DFT results

MoOF4 adsorbed on Mo(110) precovered with 10.7 NH per nm² (1.12 nm² cell) was studied in rev-vdW-DF2, where its shortest bond between an Mo atom of the adsorbate and an Mo atom of the surface equals 2.81 Å, its shortest adsorbate-to-substrate F–Mo bond distance equals 2.15 Å, its shortest adsorbate-to-substrate O–Mo bond distance equals 2.07 Å, its longest molybdenum-fluorine bond length in the adsorbate equals 2.18 Å and its d_Mo–O of the adsorbed species equals 2.09 Å.

Within rev-vdW-DF2, MoF₅ adsorbate on tetragonal MoSi₂(112) (Si termination) precovered with N(CH₃)₂ at 3.2 nm⁻² (surface cell area 1.24 nm²) (remark: an adsorbed state may be short-lived; it may split as it lands) is found to have a shortest bond between an Mo atom of the adsorbate and an Mo atom of the surface of 2.80 Å, a shortest adsorbate-to-substrate Mo–Si bond distance of 2.87 Å, a shortest adsorbate-to-substrate F–Si bond distance of 1.75 Å and a longest molybdenum-fluorine bond length in the adsorbate of 2.26 Å.